Computed values

r²SCAN run on GdTeCl (No. 59) finished: formation enthalpy = -2.05 eV per atom
r2SCAN+rVV10 run on Cd3(AsO4)2 (No. 14) finished: formation enthalpy = -1.45 eV per atom; vs experiment: Cd3(AsO4)2 (phase not stated): formation enthalpy = -1934.3 kJ/mol (298.15 K)
r2SCAN+U run on Li2Cr(CO3)(PO4) (No. 4) finished: formation enthalpy = -2.29 eV per atom
r2SCAN+rVV10 run on La2SeS2(01-12) surface (No. 164) finished: surface energy per unit area = 0.71 J m⁻²
HSE run on defect chalcopyrite HgIn2Te4 (No. 82) finished: minimum vertical separation between the two lowest conduction bands near the CBM (HSE06, up to 5 eV) = 0.94 eV
r²SCAN run on Ba3Ge2N2 (P21/m), (30-1) surface finished: surface energy per unit area = 0.58 J m⁻²
r²SCAN run on SrLaFeO4(101) surface (No. 107) (remark: may be polar) finished: surface energy per unit area = 1.12 J m⁻²
r²SCAN run on ThOTe (No. 129) finished: formation enthalpy = -2.90 eV per atom
r²SCAN run on hexagonal Co2Ge (P63/mmc) finished: highest magnetic moment on any atom = 1.57 Bohr magnetons, saturation magnetic polarisation Js = 0.00 T, magnitude of the spin polarization at the Fermi level = 0.00 %, energy gain of the FM state over the most stable alternative spin configuration = -40 meV per magnetic atom
phonons at Γ and the response to a field (r2SCAN+rVV10) run on wurtzite CdS, temperature: 600, bands: hse06, carriers: electrons, doping: 19 finished: static dielectric constant used in AMSET = 8.7, effective PO phonon energy ħω_PO = 37 meV
r2SCAN+rVV10 run on HoFe3B2 (No. 191) finished: density = 8.52 g/cm³, formation energy ΔEcp relative to the most competing phases = 78 meV per atom, D(EF) = 0.44 per eV per atom
r²SCAN run on Ba2AuTaO6(010) surface (No. 11) (remark: may be polar) finished: surface energy per unit area = 1.27 J m⁻²